tetragonal Rb2TeI6 [P4/mnc]; r2SCAN+rVV10; electron effective mass m_n* (density of states) 1.3 m_0; effective density of states for electrons at T = 300 K 3.6e+19 cm⁻³; energy of the next conduction band above the lowest one 0.00 eV; effective mass of holes 0.93 m_0; valence-band density-of-states effective mass 2.3 m_0; N_v at 300 K 8.5e+19 cm⁻³
Sc₅RbSe₈ [C2/m, no. 12]; r2SCAN+rVV10; electron effective mass m_n* (density of states) 2.3 m_0; effective density of states for electrons at T = 300 K 8.8e+19 cm⁻³; energy of the next conduction band above the lowest one 0.24 eV; effective mass of holes 0.59 m_0; valence-band density-of-states effective mass 0.95 m_0; N_v at 300 K 2.3e+19 cm⁻³
Li2Co3MnO8 [C2/m]; r2SCAN+U; electron effective mass m_n* (density of states) 7.8 m_0; effective density of states for electrons at T = 300 K 5.5e+20 cm⁻³; E(next same-spin CB) − E(lowest CB) 0.07 eV; effective mass of holes 2.8 m_0; valence-band density-of-states effective mass 2.7 m_0; N_v at 300 K 1.1e+20 cm⁻³
CsOsF8 [P4/nmm]; r2SCAN; electron effective mass m_n* (density of states) 27 m_0; effective density of states for electrons at T = 300 K 3.5e+21 cm⁻³; E(next same-spin CB) − E(lowest CB) 0.00 eV; valence-band density-of-states effective mass 24 m_0; N_v at 300 K 2.9e+21 cm⁻³; E(VB) − E(VB−1) in the spin channel of the valence-band maximum 0.00 eV
ScCuOS [R3̄m, no. 166]; r2SCAN; electron effective mass m_n* (density of states) 4.2 m_0; effective density of states for electrons at T = 300 K 2.2e+20 cm⁻³; energy of the next conduction band above the lowest one 0.74 eV; effective mass of holes 1.3 m_0; valence-band density-of-states effective mass 2.7 m_0; N_v at 300 K 1.1e+20 cm⁻³
Li4Ba3Si2N6 [C2/m]; r2SCAN; electron effective mass m_n* (density of states) 2.1 m_0; effective density of states for electrons at T = 300 K 7.7e+19 cm⁻³; energy of the next conduction band above the lowest one 0.71 eV; effective mass of holes 1.4 m_0; valence-band density-of-states effective mass 2.7 m_0; N_v at 300 K 1.1e+20 cm⁻³
WKRb₂O₃F₃ [Fmm2, no. 42]; r2SCAN; electron effective mass m_n* (density of states) 5.3 m_0; effective density of states for electrons at T = 300 K 3e+20 cm⁻³; energy of the next conduction band above the lowest one 0.55 eV; effective mass of holes 6.0 m_0; valence-band density-of-states effective mass 7.4 m_0; N_v at 300 K 5e+20 cm⁻³
Ba2Zn2As3 [C2/m]; r2SCAN+rVV10; electron effective mass m_n* (density of states) 1.1 m_0; effective density of states for electrons at T = 300 K 3e+19 cm⁻³; energy of the next conduction band above the lowest one 0.11 eV; effective mass of holes 0.46 m_0; valence-band density-of-states effective mass 1.2 m_0; N_v at 300 K 3.4e+19 cm⁻³